{"compound": "hydroxylated α-cristobalite SiO₂(101) (single silanols, 4.9 OH/nm²)", "system": "reaction O-AlMe(OiPr)* + NH3 → O-AlMe(NH2)* + iPrOH (co-reactant's ligand exchange; following O-H* + AlMe2(OiPr) → O-AlMe(OiPr)* + CH4; the grafted Al is bonded to one O and one OH of the surface), 1.63 nm² supercell", "method": "RPBE//r2SCAN+rVV10", "remark": "r2SCAN+rVV10 missed its lab check on barriers", "transition-state energy above the adsorbed reactants [eV]": 0.85, "E(TS) − E(separated reactants) [eV]": 0.22, "reverse activation barrier E_a,r with respect to the adsorbed products [eV]": 0.09}
{"compound": "hydroxylated bixbyite In2O3(111), with 3.4 bridging OH per nm²", "system": "reaction OH* + HCOOH → O2CH* + H2O (surface group's replacement), 1.78 nm² cell", "method": "ωB97M-V//r2SCAN+rVV10", "remark": "not checked against measurements; no saddle was found; the barrier from the intact adsorbed state is unknown; the product isn't quite the equation's", "ΔE‡_overall, largest rise from any state to a subsequent one, desorption step included [eV]": 0.69}
{"compound": "B₂Ti", "space_group": "P6/mmm", "system": "Zn in solid solution, chemical potentials bounded by the elemental phases or spontaneous vacancy formation, competing compounds not considered", "method": "PBEsol on r2SCAN geometries", "remark": "not checked against measurements; may not be converged with the cell's size; this route is in doubt", "equilibrium interstitial diffusion activation energy Q in the Ti-rich limit, measured from its lowest-energy site [eV]": 8.25, "equilibrium interstitial diffusion activation energy Q in the B-rich limit, measured from its lowest-energy site [eV]": 8.95}
{"compound": "the gas-phase protolysis Si(OCH3)(OH)3 + H2O → Si(OH)4 + CH3OH", "method": "ωB97X-D3(BJ)", "length of the new silicon–oxygen bond in the first reaction product [Å]": 1.64, "Si–O Mayer bond order in the first product (new bond)": 1.25, "q_Si (Hirshfeld, product 1) [e]": 0.57, "r_H–O (new bond in product 2) [Å]": 0.96, "Mayer bond order of the new H-O bond in the second product": 0.98}
{"compound": "zincblende SZn", "space_group": "F4̄3m", "system": "vanadium-for-Zn substitution, total spin moment of 2 μB in the +1 charge state and 3 μB in the 0 charge state", "method": "r2SCAN meta-GGA", "remark": "this method missed its lab check", "E(+/0) - E_VBM [eV]": 1.50, "E_CBM - E(+/0) [eV]": 1.21}
{"compound": "amorphous InGaZnO_x (In/Ga/Zn molar ratio 1/3/6)", "system": "Ga atom (neighbours O at 1.81, 1.90 and 1.90 Å; nearest metal Ga at 2.93 Å; 2.23 Å from the defect) with the most spin in its sphere at an O vacancy holding one H (charge 0; as H on metal; the missing O was bonded to 1 Ga and 3 Zn; nearest metals Zn at 1.8 Å, Zn at 2.0 Å, Ga at 2.2 Å, Zn at 2.5 Å and Zn at 3.2 Å)", "method": "HSE06 on r2SCAN geometries", "remark": "a learned potential made the glass; this form is never the stable one in HSE06", "s-projected atomic spin population (PAW sphere) [electrons]": 0.117, "l = 1 projected spin population in the atom's PAW augmentation sphere [electrons]": 0.095, "atomic d spin population ρ_d within the PAW radius [electrons]": 0.010}
{"compound": "thermal ALD of CuAl2 on Al/Cu-terminated θ-CuAl2(101) from [CuCl]3, then AlH3(N(CH3)3)", "system": "doses: 10 Pa for 2 s then 100 Pa for 10 s, with 5 s purges", "method": "a mean-field microkinetic model on RPBE//rev-vdW-DF2 (worse than guessing on published processes)", "remark": "this model missed its lab check; growth may be false or begin too cold, as the functionals may put it too far downhill; growth from the precursor alone may be false; some by-products' volatility is assumed; saturation is unsure, as dense layers rebuild the surface; unlimited, CVD-like growth from an endless supply of gas, off the film's composition; the amount may depend on the film's assumed reach; the co-reactant alone keeps depositing its own metal", "net Al gain per ALD cycle at a substrate temperature of 200 °C [atoms/nm²]": 2000, "net Cu gain per ALD cycle at a substrate temperature of 200 °C [atoms/nm²]": 87, "net Al gain per ALD cycle at a substrate temperature of 300 °C [atoms/nm²]": 1800, "net Cu gain per ALD cycle at a substrate temperature of 300 °C [atoms/nm²]": 86, "net Al gain per ALD cycle at a substrate temperature of 400 °C [atoms/nm²]": 1600, "net Cu gain per ALD cycle at a substrate temperature of 400 °C [atoms/nm²]": 85}
{"compound": "W on the Al site at the CSL interface between Al-terminated θ-CuAl₂(001) and O-terminated α-quartz SiO₂(0001)", "system": "one solute per 1.08 nm² of interface, lattice-matched at 3:5 surface cells with a 15° twist, mismatch strain of 3.5% and -0.4% taken up by SiO₂", "method": "RPBE", "remark": "not checked against measurements; an idealized interface, with no sites tried inside the SiO2; the partner has distorted", "minimum segregation energy over all sites, relative to a substitutional site in bulk CuAl₂ (negative if bound) [eV]": -0.21}
{"compound": "Ge₄S₃Se", "space_group": "P1̄", "system": "Si-for-Se substitution, chemically ordered alloy, elemental reservoirs (Δμ_i = 0 for all species)", "method": "rev-vdW-DF2 with HSE06 band edges", "remark": "not checked against measurements", "midgap formation energy [eV]": 2.25, "thermodynamically stable charge state at E_F = E_VBM + E_g/2 [e]": -2}
{"compound": "amorphous In-Zn-O with In:Zn = 1:1", "system": "O atom (bonded to 1 In and 3 Zn at 1.89 to 2.14 Å), quenched sample no. 7, free of defects", "method": "r2SCAN meta-GGA", "remark": "such values missed their lab check; a learned potential made the glass", "¹⁷O quadrupolar coupling constant C_Q [MHz]": -2.38, "quadrupolar asymmetry parameter η_Q": 0.27}
{"compound": "CH₂CH₂I(ads) on CH₂CHCHCH₂-precovered Ru(0001) with a CH₂CHCHCH₂ areal density of 2.0 × 10^14 cm⁻²", "system": "surface cell area 1.02 nm²", "method": "rev-vdW-DF2", "remark": "an adsorbed state may be short-lived", "net charge of the adsorbed species by Bader analysis [e]": -0.26, "ΔΦ (after minus before adsorption) [eV]": -0.27, "ω_max of the adsorbate (harmonic) [cm⁻¹]": 3010}
{"compound": "Si₃H₈* → SiH₃SiH₂SiH₂* + H* on a CoSi(100) slab (Co/Si-terminated) with a preadsorbed EtCp coverage of 1.9 nm⁻²", "system": "surface cell area 1.56 nm²", "method": "rev-vdW-DF2", "remark": "not checked against measurements; it may split as it lands", "reaction energy E_rxn, non-interacting separate adsorbates [eV]": -0.59}
{"compound": "hydroxylated wurtzite ZnO(0001), with 5.6 bridging OH per nm²", "system": "C atom (in C3H10NOSn; bonded to 3 H and N; one of 2 alike) of the adsorbed product of the step O-SnMe(NMe2)2* + H2O → O-SnMe(NMe2)(OH)* + HNMe2 (earlier: SnMe(NMe2)3 binds at O-H and loses NMe2 as HNMe2), coverage 0.92 per nm²", "method": "PBEsol ΔSCF on r2SCAN+rVV10 geometries", "remark": "its lab check passed, but had no case like this; the slab has an unscreened polarization field; the slab's own field lowers the top's lines by roughly 0.2 eV against the substrate's; the product may have lower forms", "E_B(C 1s) (adsorbate-free surface E_vac = 0, calibrated to one experimental line) [eV]": 288.91}
{"compound": "clean (0001) face of Al₂O₃ in the alpha phase", "system": "O atom (in Cl2OW; bonded to W) of reacted WOCl4 (split into Cl2OW (on Al and O) and 2 × Cl (on Al)), adsorbate coverage of 0.73 per nm²", "method": "r2SCAN on r2SCAN+rVV10 geometries", "remark": "other products may be lower; less sure, as electrons probably drifted into a level that the hole pulls down", "Bader charge on O in the core-hole state, including the charge of the hole [e]": -0.50, "change in adsorbate Bader electron population from the ground state to the core-hole state (overestimates electron transfer)": 0.34}
{"compound": "NTi", "space_group": "Fm3̄m", "system": "Os-for-Ti substitution, chemical potentials bounded by the elemental phases or spontaneous vacancy formation, competing compounds not considered", "method": "PBEsol on r2SCAN geometries", "remark": "not checked against measurements", "solution energy of Os under Ti-rich conditions, relative to bulk Os [eV]": 4.78, "solution energy of Os under N-rich conditions, relative to bulk Os [eV]": 2.24}
{"compound": "an N vacancy with added H and F near the interface of Si3N4 on the polar faces of GaN", "system": "1.2 Å into the amorphous Si3N4 from interface 1, the Ga face, (0001), of GaN against Si3N4", "method": "r2SCAN meta-GGA", "remark": "one site in one model; not checked against measurements", "binding energy (positive if bound) relative to a free H atom and a free F atom (Fermi level at the CBM of GaN) [eV]": 7.86}